Computed values

With PBEsol (partly with r2SCAN force constants) + T-matrix and Boltzmann transport, we obtain for an interstitial Ni atom in cubic diamond (carbon) (electrically neutral) (remark: the same calculation in r2SCAN missed its lab check; from a small supercell, whose images affect the defect strongly) a critical defect concentration for a 10% drop in κL at 300 K of 1e+18 per cm³ and a critical defect concentration for a 50% drop in κL at 300 K of 1.4e+19 per cm³.
Calculations on V_N in c-boron nitride (defect charge +1, carrier-phonon scattering not included) with r2SCAN + T-matrix and Boltzmann transport (remark: this method missed its lab check on dopants that give free carriers; the defect's scattering is probably a little low; a lower structure may have been missed; this charge state may not be the stable one) yield a critical defect concentration for a 10% drop in κL at 300 K of 6e+18 per cm³ and a critical defect concentration for a 50% drop in κL at 300 K of 9.4e+19 per cm³.
Calculations on a C-for-Al substitution in w-aluminum nitride (direction-averaged, defect charge +1, carrier-phonon scattering not included) with PBEsol (partly with r2SCAN force constants) + T-matrix and Boltzmann transport (remark: the same calculation in r2SCAN missed its lab check on dopants that give free carriers; the defect's scattering is probably a little low) yield a critical defect concentration for a 10% drop in κL at 300 K of 2e+19 per cm³ and a critical defect concentration for a 50% drop in κL at 300 K of 3.2e+20 per cm³.
With r2SCAN + T-matrix and Boltzmann transport, we obtain for an Al-for-Ga substitution in zincblende gallium antimonide (electrically neutral) (remark: this method missed its lab check) a critical defect concentration for a 10% drop in κL at 300 K of 9.6e+19 per cm³.